Computed values

According to r2SCAN with semicore states, a Ga atom (bonded to 4 O at 1.81 to 1.88 Å) (the lower in coupling of 2 such) in amorphous GaZnO_x (Ga/Zn = 2/1) (defect-free quenched configuration #5) (remark: such values missed their lab check; a learned potential made the glass) has a quadrupole coupling C_Q of ⁷¹Ga of 10.9 MHz.
At the LAK on r2SCAN geometries level, a Ga atom (bonded to 4 O at 1.83 to 1.90 Å) in amorphous In-Ga-Zn oxide (In:Ga:Zn = 2:3:1) (defect-free, quenched sample 6) (remark: such values missed their lab check; a learned potential made the glass; the sign means little, as η is near 1) shows a quadrupole coupling C_Q of ⁷¹Ga of 15.0 MHz.
At the DFT-r2SCAN level, a Ga atom (bonded to 4 O; 3.10 Å from the defect) at interstitial H (charge -1; as H on metal; nearest metals Zn at 1.5 Å, Zn at 2.0 Å, Zn at 2.7 Å, Zn at 2.8 Å and Zn at 3.0 Å) in amorphous GaZnO_x (Ga/Zn = 1/5) (remark: such values missed their lab check; a learned potential made the glass; usually not the lowest form at this charge) shows a quadrupole coupling C_Q of ⁷¹Ga of 6.7 MHz and a field-gradient asymmetry η of 0.61.
According to LAK on r2SCAN geometries, a Ga atom (bonded to 4 O; 3.30 Å from the defect) at an O vacancy holding one H (charge -1; as H on metal; the missing O was bonded to 1 In, 1 Ga and 1 Zn; nearest metals In at 1.6 Å, Zn at 1.9 Å, Ga at 2.1 Å, Ga at 3.1 Å and Ga at 3.3 Å) in a-In–Ga–Zn–O with cation ratio In:Ga:Zn = 1:2:1 (remark: such values missed their lab check; a learned potential made the glass; it may ionize in a larger cell; metals trap two of the electrons, and in HSE06 such forms are almost never as stable as charge +1; includes a lasting rearrangement of the glass; the sign means little, as η is near 1) has a quadrupole coupling C_Q of ⁷¹Ga of -8.1 MHz.
At the HSE06 on r2SCAN geometries level, a Ga atom (bonded to 4 O; 4.00 Å from the defect) at an O vacancy with one H 3.9 Å away (charge -1; as H on metal; the missing O was bonded to 3 Ga; the metals nearest to the vacant site are Ga at 1.3 Å, Ga at 1.5 Å, Zn at 1.8 Å, Zn at 3.2 Å and Zn at 3.3 Å) in amorphous GaZnO_x (Ga/Zn = 1/1) (remark: such values missed their lab check; a learned potential made the glass; metals trap two of the electrons) shows a quadrupole coupling C_Q of ⁷¹Ga of 19.1 MHz.
At the LAK on r2SCAN geometries level, a Ga atom (bonded to 4 O at 1.82 to 1.88 Å) in amorphous InGaO_x (In/Ga = 1/2) (defect-free quenched configuration #4) (remark: such values missed their lab check; a learned potential made the glass) shows a quadrupole coupling C_Q of ⁷¹Ga of 8.0 MHz.
At the r2SCAN with semicore states level, a Ga atom (bonded to 4 O at 1.80 to 1.85 Å) in Ga₂O₃ with an amorphous structure (defect-free quenched configuration #5) (remark: such values missed their lab check; a learned potential made the glass; the sign means little, as η is near 1) shows a quadrupole coupling C_Q of ⁷¹Ga of -14.3 MHz.
According to LAK on r2SCAN geometries, a Ga atom (bonded to 4 O; 2.31 Å from the defect) at interstitial H (charge -1; as a hydroxyl; nearest metals Ga at 2.2 Å, Ga at 2.3 Å, In at 2.7 Å, Ga at 3.3 Å and Ga at 3.6 Å) in amorphous In-Ga oxide (In:Ga = 1:5) (remark: such values missed their lab check; a learned potential made the glass; the structure isn't a minimum in HSE06; it may ionize in a larger cell; metals trap two of the electrons, and in HSE06 such forms are almost never as stable as charge +1) has a quadrupole coupling C_Q of ⁷¹Ga of -18.6 MHz.
According to LAK on r2SCAN geometries, a Ga atom (bonded to 5 O; 3.94 Å from the defect) at interstitial H (charge +1; as a hydroxyl; nearest metals Ga at 2.3 Å, Zn at 2.3 Å, Ga at 2.7 Å, Ga at 3.0 Å and Ga at 3.6 Å) in amorphous Ga-Zn oxide (Ga:Zn = 5:1) (remark: such values missed their lab check; a learned potential made the glass) has a quadrupole coupling C_Q of ⁷¹Ga of -17.3 MHz.
At the LAK on r2SCAN geometries level, a Ga atom (bonded to 4 O; 3.96 Å from the defect) at an O vacancy holding one H (charge +1; as H on metal; the missing O was bonded to 2 Ga and 1 Zn; nearest metals Ga at 1.8 Å, Zn at 2.0 Å, Ga at 2.8 Å, Zn at 3.3 Å and Ga at 3.5 Å) in a-In–Ga–Zn–O with cation ratio In:Ga:Zn = 1:3:2 (remark: such values missed their lab check; a learned potential made the glass; includes a lasting rearrangement of the glass) shows a quadrupole coupling C_Q of ⁷¹Ga of 16.3 MHz.
At the HSE06 on r2SCAN geometries level, a Ga atom (bonded to 4 O; 3.07 Å from the defect) (the higher in coupling of 2 such) at an O vacancy (charge +2; the missing O was bonded to 1 Ga and 2 Zn; nearest metals Zn at 2.3 Å, Zn at 2.4 Å, Zn at 2.9 Å, Ga at 3.0 Å and Ga at 3.1 Å) in a-In–Ga–Zn–O with cation ratio In:Ga:Zn = 1:3:6 (remark: such values missed their lab check; a learned potential made the glass; includes a lasting rearrangement of the glass) shows a quadrupole coupling C_Q of ⁷¹Ga of 18.5 MHz.
According to LAK on r2SCAN geometries, a Ga atom (bonded to 4 O at 1.81 to 1.86 Å) in a-In–Ga–Zn–O with cation ratio In:Ga:Zn = 2:1:2 (defect-free quenched configuration #6) (remark: such values missed their lab check; a learned potential made the glass) has a quadrupole coupling C_Q of ⁷¹Ga of -12.0 MHz.
According to DFT-r2SCAN, a Ga atom (bonded to 5 O; 3.87 Å from the defect) at two interstitial H from a split H2 (charge 0; as one H on metal and a hydroxyl; the metals nearest to either H are In at 1.7 Å, Ga at 2.5 Å, In at 2.7 Å, In at 2.8 Å and In at 3.0 Å) in amorphous InGaO_x (In/Ga = 2/1) (remark: such values missed their lab check; a learned potential made the glass) has a quadrupole coupling C_Q of ⁷¹Ga of 7.8 MHz and a field-gradient asymmetry η of 0.39.
At the HSE06 on r2SCAN geometries level, a Ga atom (bonded to 4 O and 1 H; to 5 O without the defect; 1.88 Å from the defect) at an O vacancy holding one H (charge +1; as H on metal; the missing O was bonded to 2 Ga and 2 Zn; nearest metals Ga at 1.8 Å, Ga at 1.9 Å, Zn at 2.5 Å, Zn at 2.7 Å and Zn at 3.3 Å) in amorphous In-Ga-Zn oxide (In:Ga:Zn = 1:1:4) (remark: such values missed their lab check; a learned potential made the glass; includes a lasting rearrangement of the glass) shows a quadrupole coupling C_Q of ⁷¹Ga of 17.9 MHz.
At the r2SCAN with semicore states level, a Ga atom (bonded to 4 O at 1.83 to 1.85 Å) in amorphous InGaO_x (In/Ga = 1/1) (defect-free quenched configuration #5) (remark: such values missed their lab check; a learned potential made the glass) shows a quadrupole coupling C_Q of ⁷¹Ga of -8.0 MHz.
At the HSE06 on r2SCAN geometries level, a Ga atom (bonded to 4 O; to 5 O without the defect; 2.36 Å from the defect) at an O vacancy holding two H (charge +2; as one H on metal and a hydroxyl; the missing O was bonded to 3 In and 1 Ga; nearest metals In at 2.1 Å, In at 2.2 Å, Ga at 2.4 Å, In at 2.4 Å and Ga at 3.7 Å) in a-In–Ga–Zn–O with cation ratio In:Ga:Zn = 3:2:1 (remark: such values missed their lab check; a learned potential made the glass) shows a quadrupole coupling C_Q of ⁷¹Ga of 18.2 MHz.